DFT results

GGA-PBE run on ordered MoS1.5Te0.5, sheet, -3% biaxial strain in its plane finished: electron affinity χ = 3.81 eV
HSE06@PBE run on Li3PS4 [I-42m], +0.75% biaxial strain in the (110) plane finished: computed E_gap = 3.88 eV
GGA-PBEsol run on Cd3SeTe2 [I-4m2], -1.2% uniaxial strain along [100] finished: orientationally averaged effective hole mass (harmonic average) = 0.119 m_0, strain energy = 0.683 meV atom⁻¹, uniaxial tensile stress (negative in compression) = -0.505 GPa
GGA-PBE run on MnRu2Si [Fm-3m], on the lattice of MnCo2Si finished: magnetic moment = 0.72 μB/atom
MACE-MPA-0 (machine-learned potential) run on MgSc2PbO6 [P-6m2] finished: elastic stiffness constant C11 = 168.8 GPa, elastic stiffness constant C12 = 187.8 GPa, elastic stiffness constant C13 = 93.66 GPa, elastic stiffness constant C33 = 198.0 GPa, elastic stiffness constant C44 = 49.45 GPa
GGA-PBE run on SrAl2HfO6 [Imm2], -3% uniaxial strain along [100] finished: mean atomic volume = 10.5 Å³/atom
GGA-PBEsol run on AsMn2SbO6 [R3m], +3% biaxial strain in the (0001) plane, other dimensions held finished: magnetic moment = 0.80 μB/atom
GGA-PBE run on α-Ti3AlC2 finished: mean atomic volume = 12.8 Å³/atom